Simulation summary

| compound | symmetry | case | method | remark | result |
|---|---|---|---|---|---|
| amorphous indium gallium zinc oxide with an atomic ratio of In:Ga:Zn = 1:3:6 | - | O atom (bonded to 1 Ga and 3 Zn; 3.93 Å from the defect) at interstitial H (charge -1; as H on metal; nearest metals Ga at 1.6 Å, Zn at 2.1 Å, In at 2.7 Å, Zn at 3.2 Å and Ga at 3.3 Å) | DFT-r2SCAN | such values missed their lab check; a learned potential made the glass; usually not the lowest form at this charge; includes a lasting rearrangement of the glass | oxygen-17 quadrupolar coupling C_Q -2.93 MHz; quadrupole asymmetry parameter η 0.77 |
| amorphous indium gallium zinc oxide with an atomic ratio of In:Ga:Zn = 4:1:1 | - | In atom (neighbours O at 2.08, 2.11, 2.17, 2.23, 2.39 and 2.54 Å; nearest metal In at 3.22 Å; 6.06 Å from the defect) at an O vacancy (charge +1; the missing O was bonded to 3 In and 2 Zn; nearest metals In at 2.4 Å, Zn at 2.4 Å, In at 2.5 Å, Zn at 2.5 Å and In at 2.6 Å) | LAK on r²SCAN geometries | not checked against measurements; a learned potential made the glass; it may ionize in a larger cell; the isotropic part lacks core polarization; this form is never the stable one in HSE06 | isotropic hyperfine parameter a for In-115 92.0 MHz; principal ¹¹⁵In hyperfine coupling constant of least magnitude 91.0 MHz; intermediate-magnitude principal value of the ¹¹⁵In hyperfine tensor 91.0 MHz; strongest principal hyperfine coupling to the indium-115 nucleus 96.0 MHz |
| β-Si$_{3}$N$_{4}$(0001) with surface group densities of 6.0 nm⁻² (OH) and 6.0 nm⁻² (NH) | - | reaction O-H* + MoCl5 → O-MoCl4* + HCl at a full inhibitor layer of (dimethylamino)trimethylsilane (bound by SiMe3(NMe2) + H* → SiC3H9* + C2H7N; 2.0 per nm²), 1.50 nm² cell, gas at 10 Pa | transition-state theory on optB88-vdW//r²SCAN+rVV10 | not checked against measurements; from a constrained structure, not a true saddle; the slab has a lower form; with estimated vibrations | base-10 logarithm of the per-site net rate in s⁻¹ at 250 °C, assuming no competing reactions -13.6; base-10 logarithm of the per-site net rate in s⁻¹ at 400 °C, assuming no competing reactions -10.7; base-10 logarithm of the per-site net rate in s⁻¹ at 550 °C, assuming no competing reactions -8.8 |
| fluorinated monoclinic HfO$_{2}$($\bar{1}$11) at a coverage of 18.3 F nm⁻² | - | one impact of a neutral 25 eV F atom, incident along the normal, on a line that passes 1.14 Å from F 1.0 Å above the top and 1.30 Å from Hf 0.5 Å below the top, slab at 0 K, depths below the host's highest atom, negative above it | r²SCAN molecular dynamics | one trajectory, not a mean | potential energy gained by the system at time 0.6 fs -0.03 eV; potential energy gained by the system at time 4.5 fs -0.07 eV; potential energy gained by the system at time 8.5 fs 0.37 eV; potential energy gained by the system at time 12.6 fs 3.38 eV; potential energy gained by the system at time 17 fs 2.23 eV; potential energy gained by the system at time 21.6 fs 3.98 eV |
| the reaction Nb(cyclo[CCHCHCHCH])* → Nb* + cyclo[CCHCHCHCH]* on Si-terminated NbSi2(10-12) | - | - | harmonic transition-state theory on RPBE//rev-vdW-DF2 | the surface itself rearranges; a much lower path may exist; DFT didn't follow the whole path; the saddle is mainly another motion than the bond's breaking | log10 of the rate constant of the forward reaction in s⁻¹ at 200 °C -17.4; log10 of the rate constant of the forward reaction in s⁻¹ at 300 °C -12.1; log10 of the rate constant of the forward reaction in s⁻¹ at 400 °C -8.3; log10 of the reverse rate constant in s⁻¹ at 300 °C, per site at unit coverages 3.3 |
| Cl atom loss from gaseous La(SiH$_{3}$)Cl$_{2}$ to form La(SiH$_{3}$)Cl | - | - | PBE0-D3(BJ)//ωB97X-D3(BJ) | not checked against measurements | bond dissociation energy D_0 5.24 eV |
| wurtzite AlN with Ca on 16.7% of the cation sites and Ti on 16.7% of the cation sites | - | (0001) film at +1% biaxial strain, one quasi-random Al32Ca8Ti8N48 cell, single domain | DFT-r2SCAN | not checked against measurements | elastic stiffness constant C$_{11}$ 277 GPa; elastic stiffness constant C$_{12}$ 123 GPa; elastic stiffness constant C$_{13}$ 108 GPa; elastic stiffness constant C$_{33}$ 224 GPa; elastic stiffness constant C$_{44}$ 90 GPa |
| IrAl | Pm-3m | free-standing 0.64 nm thick (110) film, 3 atomic layers, with 7.9 O atoms/nm² adsorbed in an ordered layer on the top face, 300 K, current along [1-10] | PBEsol on rescaled r²SCAN geometries | not checked against measurements | ballistic Landauer conductance per width 3.94 G₀/nm; ballistic conductance per unit cross-sectional area 0.481 ×10¹⁵ S/m²; ballistic conductance per unit area normalised by its bulk value 1.50; σ/σ$_{bulk}$ (same constant τ) 0.633; ballistic conductance normalized to the clean-film value in the same crystallographic direction 0.557 |
| Ga$_{2}$O$_{3}$ (amorphous) | - | Ga atom (neighbours O at 1.76, 1.85 and 1.90 Å; H at 1.56 Å; nearest metal Ga at 3.10 Å; 1.56 Å from the defect) at an O vacancy holding two H (charge +2; as one H on metal and a hydroxyl; the missing O was bonded to 4 Ga; nearest metals Ga at 1.8 Å, Ga at 2.1 Å, Ga at 2.2 Å, Ga at 2.4 Å and Ga at 3.3 Å) | DFT-r2SCAN | such values missed their lab check; a learned potential made the glass | gallium-71 quadrupolar coupling C_Q -27.8 MHz; quadrupole asymmetry parameter η 0.29 |
| Cl_O defect in amorphous InGaZnO$_{4}$ with a low mass density of 4.75 g cm⁻³ | - | at an O site originally bonded to Ga at 1.83 Å, Zn at 2.00 Å, In at 2.06 Å | DD-PBE0 | a learned potential made the glass; not checked against measurements; one site in one model | ΔE for filling V_O with ½Cl$_{2}$ (q = 0 → +1, E$_{F}$ = E$_{CBM}$, negative if favorable) -1.56 eV; ΔE for filling V_O with ½Cl$_{2}$ (q = +2 → +1, E$_{F}$ = E$_{CBM}$, negative if favorable) -3.46 eV |
| RhO(CH$_{2}$CHCH$_{2}$)(ads) → RhO(ads) + CH$_{2}$CHCH$_{2}$(ads) on Rh(111) | - | - | RPBE//rev-vdW-DF2 | - | activation barrier relative to the adsorbed reactant 1.00 eV |
| SiC | P63mc | Se on Si's site at the double Shockley stacking fault (6,2) on (0001), 4H polytype, Zhdanov numbers counted towards the Si face, charge 0, relative to its cubic site in the bulk | HSE06 on r²SCAN geometries (VASP) | not checked against measurements; a lower structure may be missing | site energy E$_{site}$ in cubic (ABC) stacking at a distance of 0.9 Å from the central plane of the fault in the anion-face direction 0.040 eV; relative energy of the site with local cubic stacking 1.6 Å from the fault midplane on the cation-face side 0.026 eV |
| Mo(NtBu)2(NMe2)2 adsorbed on W(110), with half a layer of O in threefold hollows (2×1) | - | coverage 0.59 per nm², intact | r²SCAN+rVV10 | - | net QTAIM charge of the adsorbate 0.26 e; adsorption-induced work function change -1.43 eV |
| methylated amorphous SiO2 (a model of SiOCH), with 2.8 Si-CH3 and 1.4 OH per nm² | - | tricarbonyl(1,3-cyclohexadiene)ruthenium adsorbed on a full inhibitor layer of bis(dimethylamino)dimethylsilane (bound by SiMe2(NMe2)2 + H* → SiC4H12N* + C2H7N; 0.7 per nm²), 1.45 nm² cell, gas at 10 Pa | transition-state theory on rev-vdW-DF2//r²SCAN+rVV10 | not checked against measurements; one patch of a glass that a learned potential made; the slab may have a lower form; with estimated vibrations | log10 θ$_{eq}$ of the intact molecule at 250 °C, neglecting reactions -9.7 |
| amorphous indium gallium zinc oxide with an atomic ratio of In:Ga:Zn = 2:2:1 | - | O atom (bonded to 1 In and 3 Ga; to 1 In and 2 Ga without the defect; 3.47 Å from the defect) at interstitial H (charge -1; as a hydroxyl; nearest metals Zn at 2.5 Å, Ga at 2.5 Å, In at 2.7 Å, Ga at 2.8 Å and Ga at 2.8 Å) | DFT-r2SCAN | not checked against measurements; a learned potential made the glass; metals trap two of the electrons, and in HSE06 such forms are almost never as stable as charge +1; without the cell's charged background, about 0.2 eV higher per unit of positive charge; with the core hole its sign may differ | initial-state ΔBE(O 1s) vs. the O mean in the defect-free film -0.04 eV; initial-state O 1s core-level binding energy shift relative to the same atom in the defect-free structure 0.12 eV |
| complex of one oxygen vacancy and added NH near the boundary between an amorphous SiO$_{2}$ film and the underlying amorphous InGaZnO$_{4}$ (atomistic model 2) | - | 2.3 Å into the amorphous InGaZnO4 from interface 1 | TASK | one site in one model; one charge is only metastable; the glass itself may hold the carrier; the passivant doesn't stay bonded at the defect; includes a wider rearrangement of the stack; an unsure charge correction; the same calculation in HSE06 missed its lab check | ε(+4/+3) − E$_{VBM}$, a-InGaZnO$_{4}$ -0.20 eV |
| bare, unpassivated (100) MgO | - | C atom (bonded to 3 H and C) of intact adsorbed acetic acid, coverage 0.71 per nm² | r²SCAN ΔSCF on r²SCAN+rVV10 geometries | at best metastable, as a reacted form is lower | C 1s XPS binding energy referred to the vacuum level of the surface before adsorption and calibrated to a single measured peak 290.92 eV |
| amorphous MoO3 with 4.1 OH per nm² (a model of molybdenum's native oxide) | - | reaction butanal → C4H7O* + H* (as an enolate), 1.46 nm² cell, gas at 10 Pa | transition-state theory on r²SCAN+rVV10 | this method missed its lab check on sticking probabilities; one patch of a glass that a learned potential made; with estimated vibrations | log10 of the frequency factor for reaction of the adsorbed molecule in s⁻¹ at 250 °C 11.8; base-10 logarithm of the unimolecular rate constant from the adsorbed state in s⁻¹ at 250 °C -1.8 |
| Se solute atom at the [001] symmetric tilt Σ5 (310) grain boundary in face-centred cubic Cu | - | one solute atom per 0.81 nm² | RPBE | the same calculation in r2SCAN missed its lab check | solute segregation energy to the lowest-energy site from a substitutional site in bulk Cu (negative if bound) -0.73 eV |
| the gas-phase dissociative ionization e⁻ + W(CO)3(NH3) → W(CO)2(NH3)⁺ + CO + 2 e⁻ | - | - | PBE0-D3(BJ)//ωB97X-D3(BJ) | not checked against measurements | thermochemical threshold E$_{th}$(0 K) 9.54 eV |
| an isolated pair of neutral Rb and Sb atoms | - | lowest electronic state found, relative to the separate atoms | scalar-relativistic ωB97M-V | not checked against measurements | V(r = 0.3 Å) 11078.2 eV; V(r = 0.35 Å) 7587.6 eV; V(r = 0.4 Å) 5281.8 eV; V(r = 0.45 Å) 3740.4 eV; V(r = 0.5 Å) 2740.8 eV; V(r = 0.6 Å) 1585.2 eV |
| N in place of O in the a-ZrO$_{2}$ stack between TiN(001) electrodes, with an added 5.2 O/nm² | - | 9.7 Å from the electrode's outer plane at interface 2, in the amorphous ZrO2, at a site bonded to 4 Zr, 8.6×10¹³ per cm² | DFT-HSE06 | one site in one model; the defect moves or rebonds away from this site | equilibrium defect charge state at the electrode's Fermi level -1 e; Bader charge transfer from defect to electrode, in electrons gained by the electrode -0.33; shortest bond length of the N atom, to Zr 2.08 Å; q$_{B}$(N), the net Bader charge -1.73 e |
| diamond-cubic Ge | #227 | substitutional K atom (KGe) | r²SCAN with HSE06 band edges | an unsure finite-size correction; a charge may not be stable; not converged with the cell's size; this method missed its lab check on levels | ZPL energy for hole capture by the -2 charge state 0.54 eV |
| a-Si$_{2}$N$_{2}$O (NH$_{2}$: 1.7 nm⁻², OH: 3.4 nm⁻², NH: 3.4 nm⁻²) | - | reaction N-H* + MoCl5 → N-MoCl4* + HCl at a full inhibitor layer of (dimethylamino)trimethylsilane (bound by SiMe3(NMe2) + H* → SiC3H9* + C2H7N; 2.5 per nm²), 1.18 nm² cell, gas at 10 Pa | transition-state theory on HSE06-D3(BJ)//r²SCAN+rVV10 | not checked against measurements; its edge-sharing tetrahedra may be unusually reactive; its electronic state is in doubt; one patch of a glass that a learned potential made; the slab has a lower form; with estimated vibrations | Arrhenius activation energy of the surface reaction starting from the adsorbed state at 400 °C 0.29 eV; base-10 logarithm of the unimolecular rate constant from the adsorbed state in s⁻¹ at 400 °C 7.4 |